- monoclinic ZrO$_2$ (space group P2$_1$/c), Mg$_{Zr}$–Va$_{O}$ center, charge -1, spin 1/2, on the O site with 3 Zr at a mean 2.09 Å, about C1 symmetry, nucleus: Zr with 6 O at 2.05 to 2.26 Å, 3.43 Å from the atom with the most spin: DFT-HSE06 (remark: hardly checked against measurements for such a metal; much of the isotropic part may be the PAW potential's error; the isotropic part is numerically unsure by about 3 MHz; the orbital term is left out, and may be large; the isotropic part lacks core polarization) ⁹¹Zr principal hyperfine coupling constant of smallest magnitude -35.0 MHz, ⁹¹Zr hyperfine interaction tensor eigenvalue of second-largest magnitude -44.6 MHz, largest-magnitude principal value of the ⁹¹Zr hyperfine tensor -75.5 MHz
- HfZrO$_4$ (space group Pc), Sc$_{Hf}$–Sc$_{Hf}$ center, polar orthorhombic phase, Hf and Zr in alternate (001) planes, charge -1, spin 1/2, about C1 symmetry, nucleus: Zr with 7 O at 2.04 to 2.25 Å, 2.25 Å from the atom with the most spin: DFT-HSE06 (remark: this charge is never the stable one; the isotropic part is numerically unsure by about 3 MHz; the isotropic part lacks core polarization) ⁹¹Zr principal hyperfine coupling constant of smallest magnitude 9.26 MHz, ⁹¹Zr hyperfine interaction tensor eigenvalue of second-largest magnitude 9.39 MHz, largest-magnitude principal value of the ⁹¹Zr hyperfine tensor 10.1 MHz